| Formula | Symmetry | Case | Method | Remark | Result |
|---|---|---|---|---|---|
| wurtzite GaN | - | Fe(Ga)–Fᵢ complex, total magnetic moment 4 μB for q = 0 and 5 μB for q = -1 | r2SCAN + one-dimensional multiphonon theory with HSE06 coupling | the same atoms are lower as another defect; other routes probably dominate; such values missed their lab check badly, and real capture can be far faster | direct multiphonon electron capture cross-section at 300 K, charge state 0 2.6e-17 cm² |
| SiHCl₃* dissociation to SiCl₃* + H* on the (112) face of Si-terminated tetragonal MoSi₂ carrying 4.0 N(CH₃)₂ per nm² | - | supercell area of 1.24 nm² | harmonic transition-state theory on optB88-vdW//rev-vdW-DF2 | the same calculation in rev-vdW-DF2 missed its lab check on clean surfaces' barriers; the barrier may be too low, as DFT didn't follow the whole path; may be too fast, as any rise to the separated fragments isn't counted | log₁₀ of the forward rate constant kf (s⁻¹) at 200 °C 3.2; log₁₀ of the forward rate constant kf (s⁻¹) at 300 °C 4.8; log₁₀ of the forward rate constant kf (s⁻¹) at 400 °C 6.0; log10 of the reactive sticking coefficient at 300 °C, neglecting site blocking by the layer -7.6 |
| Si-I | - | Pt(Si)–Naᵢ complex, energetically preferred configuration in each charge state | HSE06 | the spin is unsure | change in defect formation energy at -1.5% volumetric strain under hydrostatic deformation, charge state 0 118 meV; change in defect formation energy at +1.5% volumetric strain under hydrostatic deformation, charge state 0 -115 meV; ΔEf at -2% biaxial strain in the (001) plane, lowest-energy defect orientation, q = 0 -27 meV; ΔEf at +2% biaxial strain in the (001) plane, lowest-energy defect orientation, q = 0 -418 meV; ΔE_form (-1% strain, uniaxial stress ∥ [110], q = 0, most stable orientation) -14 meV; ΔE_form (+1% strain, uniaxial stress ∥ [110], q = 0, most stable orientation) -131 meV |
| Mo(110) (clean) | - | band of the skeletal bend at CH bonded to two C and two Mo (mixed with the skeletal bend at C bonded to two C, Mo and N; the higher in wavenumber of 2 such; one mode per cell) at the reacting site after the step aniline → NHPh* + H* (aniline dissociates at a bond to H), 1.1 nm² surface cell | PBEsol | not checked against measurements; the product may have lower forms | surface-normal component of the infrared intensity per cell 0.7 km/mol |
| gaseous SnFCl3 | - | name: trichlorofluorotin | G0W0@ωB97X-D3(BJ)//ωB97X-D3(BJ) | not checked against measurements | binding energy of occupied level 8 counted down from the HOMO, degenerate levels counted once 26.5 eV; binding energy of occupied level 9 counted down from the HOMO, degenerate levels counted once 36.2 eV |
| amorphous indium gallium zinc oxide with an atomic ratio of In:Ga:Zn = 1:3:2 | - | O atom (bonded to 2 Ga and 1 Zn; 2.88 Å from the defect) at an O vacancy holding one H (charge -1; as H on metal; the missing O was bonded to 2 Ga and 1 Zn; nearest metals Ga at 1.6 Å, Zn at 1.7 Å, Ga at 1.9 Å, Ga at 2.9 Å and Zn at 3.4 Å) | r2SCAN | such values missed their lab check; a learned potential made the glass; it may ionize in a larger cell; metals trap two of the electrons, and in HSE06 such forms are almost never as stable as charge +1 | oxygen-17 quadrupolar coupling C_Q 5.86 MHz; quadrupole asymmetry parameter η 0.54 |
| Ti replacing Al near the interface of an amorphous Al₂O₃ layer on amorphous InGa₃Zn₂O₈ | - | 5-coordinated site (all O) in amorphous InGa₃Zn₂O₈, 0.0 Å away from interface 1 | HSE06 | one site in one model; shallow levels aren't counted | stable defect charge from VBM to CBM of amorphous InGa₃Zn₂O₈ 1 e |
| antiferroelectric ZrPbO₃ | - | B(Zr) defect | HSE06 | an unsure finite-size correction; the host's gap is unsure; not checked against measurements | ε(5-/1-) − Ev 3.56 eV; Ec − ε(5-/1-) 0.36 eV |
| Ta(110) with 0.8×10¹⁴ F/cm² on its terrace | - | etch step *TaF3 + *F → TaF4(g) (the Ta is an adatom, and takes F from the terrace), 1.23 nm² supercell | rev-vdW-DF2//r2SCAN+rVV10 | not checked against measurements; its electronic state is in doubt | ΔE_rxn before desorption of the products -0.26 eV |
| cubic Al₂Pt | Fm3̄m | rearranged defect that replaces one Al with C | r2SCAN | not checked against measurements | formation energy relative to that of off-center C on Al's site -1.02 eV |
| amorphous In-Zn oxide (In:Zn = 2:1) | - | 11 non-hydroxyl O atoms (those within 4 Å of the defect) at interstitial H (charge -1; as a hydroxyl; nearest metals Zn at 2.5 Å, Zn at 2.6 Å, Zn at 2.6 Å, In at 2.7 Å and In at 2.8 Å) | r2SCAN | not checked against measurements; a learned potential made the glass; it may ionize in a larger cell; metals trap two of the electrons, and in HSE06 such forms are almost never as stable as charge +1; without the cell's charged background, about 0.2 eV higher per unit of positive charge | average O 1s XPS binding-energy shift (initial-state approximation, referenced to the same atoms without the defect) -0.10 eV |
| am-Ga₂O₃ | - | 108 O atoms, melt-quench model no. 6, without defects | r2SCAN | not checked against measurements; a learned potential made the glass | average initial-state O 1s binding energy shift of the 4 atoms coordinated by 2 Ga, relative to the average over all O atoms -0.83 eV; average initial-state O 1s binding energy shift of the 97 atoms coordinated by 3 Ga, relative to the average over all O atoms 0.01 eV; average initial-state O 1s binding energy shift of the 7 atoms coordinated by 4 Ga, relative to the average over all O atoms 0.30 eV |
| ferroelectric o-phase (Pca21) HfO₂ (001) layer between two grounded Mo (110) contacts | - | 8 cation planes thick, bcc Mo strained to fit the film, abrupt single-domain model, polarization counted from cubic fluorite, with 1/2 O removed for each outermost cation at its top interface, at the top electrode | r2SCAN+rVV10 | this method missed its lab check; includes any change in the interface's bonding | electron barrier change ΔΦn upon polarization switching (away from the electrode minus toward it) 0.72 eV; effective charge-screening length l_eff 0.060 angstrom |
| tetragonal rutile SnO₂ | - | La(Sn) defect, charge state -1, free-carrier scattering neglected, defect concentration 1 × 10²⁰ cm⁻³, directionally averaged | r2SCAN + T-matrix and Boltzmann transport | this method missed its lab check on dopants that give free carriers; the defect's scattering is probably a little low | κ_lat at 300 K with the defect modeled as a pure force-constant perturbation 31.2 W/(m K) |
| Si–Si bond rupture in aqueous medium with NH₂O⁻ as the etching species (silicon represented by the cluster SiF₃–SiH₃) | - | 3 extra explicit H2O, [etchant] = 1 M, associative pathway | PBE0-D3(BJ)/SMD//B3LYP-D4 | this method missed its lab check | G(reactant complex) − G(separated reactants) at 25 °C 40.9 kJ mol⁻¹; free energy of intermediate 1 (adduct) at 25 °C with respect to the separated reactants -37.0 kJ mol⁻¹; ΔG(separated reactants → TS2) for Si–O bond formation with transfer of H at 25 °C -13.1 kJ mol⁻¹; G(INT2, adduct) − G(separated reactants) at 25 °C -56.3 kJ mol⁻¹; Gibbs free energy of TS3 (Si-N bond cleavage) relative to the separated reactants at 25 °C -35.7 kJ mol⁻¹; ΔG(INT3, adduct) vs. separated reactants at 25 °C -74.4 kJ mol⁻¹ |
| amorphous oxide of In and Ga in the atomic ratio 1:2 | - | In atom (bonded to 5 O; 3.43 Å from the defect) at interstitial H (charge -1; as a hydroxyl; nearest metals Ga at 2.4 Å, Ga at 2.4 Å, Ga at 2.5 Å, In at 2.6 Å and Ga at 3.1 Å) | r2SCAN | such values missed their lab check, which had only other elements; a learned potential made the glass; metals trap two of the electrons, and in HSE06 such forms are almost never as stable as charge +1; includes a lasting rearrangement of the glass | quadrupole coupling constant C_Q of ¹¹⁵In -217 MHz; quadrupole asymmetry parameter η 0.80 |
| bare (100) face of W | - | one impact of a neutral 25 eV He atom, impacting along the normal, in-plane distances 1.81 Å and 1.89 Å from two uppermost W atoms, at 0 K | r2SCAN molecular dynamics | the total energy wasn't well conserved; one trajectory, not a mean | maximum W recoil energy in the slab 1.87 eV |
| Zn₂SnO₄ (P₄₁₂₂), with 3.12% of O replaced by Cl (1.5 × 10^21 cm^-3) | - | neutral charge state, periodic dopant images, 3 Zn and 1 Sn nearest neighbours, cell held at the pristine r2SCAN lattice, site symmetry 1, SOC neglected | LAK on r2SCAN geometries | the same calculation in HSE06 missed its lab check | theoretical host band gap change from the same number of free electrons alone (jellium countercharge, no dopant atoms) -0.008 eV; blue shift of the absorption edge of the undoped host at the same electron concentration in jellium 1.353 eV; Drude effective mass of the pure host with as many conduction electrons on a homogeneous positive background 0.465 m_0; unscreened plasma frequency of the undoped host with the same number of electrons in a jellium background 2.14 eV |
| adsorbed Ti monomer on compressively strained Al(111) (1.5%, biaxial) | - | - | r2SCAN+rVV10 | not checked against measurements | lowest hopping diffusion barrier 0.135 eV |
| amorphous indium gallium zinc oxide with an atomic ratio of In:Ga:Zn = 2:3:1 | - | In atom (bonded to 4 O; 3.83 Å from the defect) at interstitial H (charge -1; as a hydroxyl; nearest metals Ga at 2.3 Å, Zn at 2.5 Å, Zn at 2.8 Å, Ga at 2.9 Å and In at 2.9 Å) | LAK on r2SCAN geometries | such values missed their lab check, which had only other elements; a learned potential made the glass; it may ionize in a larger cell; metals trap two of the electrons, and in HSE06 such forms are almost never as stable as charge +1; the sign means little, as η is near 1 | quadrupole coupling constant C_Q of ¹¹⁵In -115 MHz |
| monoclinic ZrO2 | P21/c | Nb on Zr's site next to a vacancy of O, charge -1, spin 1, on the O site with 4 Zr at a mean 2.21 Å, about C1 symmetry, nucleus: Nb with 6 O at 2.12 to 2.27 Å, part of the defect and with the most spin | r2SCAN on HSE06 geometries | - | spin-up minus spin-down electron count in the atom's Voronoi cell 1.392 electrons |
| interstitial H near the Si₃N₄/Si(001) interface | - | on the a-Si₃N₄ side, 0.4 Å from interface 1, bonds: 1 N at charge +1, 1 Si at charge -1 | HSE06 | one site in one model; its depth differs with its charge; this method missed its lab check; includes rebonding | mass-weighted atomic displacement on charge capture or emission, ΔQ (+1/-1) 3.8 amu^½ Å |
| H_i in a-In-Ti-O (In:Ti = 5:1) | - | averaged across sites | HSE06 (relaxed in HSE06) + transition-state theory with r2SCAN prefactors | a learned potential made the glass; not checked against measurements; in r2SCAN it would probably ionise first at some sites | base-10 logarithm of the transition-state-theory rate (per second) of the lowest-barrier H hop between metal neighbors, q = -1, 100 °C 3.7; base-10 logarithm of the transition-state-theory rate (per second) of the lowest-barrier H hop between metal neighbors, q = -1, 250 °C 6.4; base-10 logarithm of the transition-state-theory rate (per second) of the lowest-barrier H hop between metal neighbors, q = -1, 400 °C 7.9 |
| am-In₂O₃ | - | O atom (bonded to 4 In; 3.13 Å from the defect) (the higher in shift of 2 such) at interstitial H (charge -1; as a hydroxyl; nearest metals In at 2.5 Å, In at 2.6 Å, In at 2.7 Å, In at 2.9 Å and In at 3.0 Å) | r2SCAN | not checked against measurements; a learned potential made the glass; it may ionize in a larger cell; metals trap two of the electrons, and in HSE06 such forms are almost never as stable as charge +1; without the cell's charged background, about 0.2 eV higher per unit of positive charge; with the core hole its sign may differ | ΔEB(O 1s, initial state) with respect to the pristine-film O average 0.25 eV; initial-state contribution to the O 1s binding energy shift, referenced to the same atom with no defect present 0.17 eV |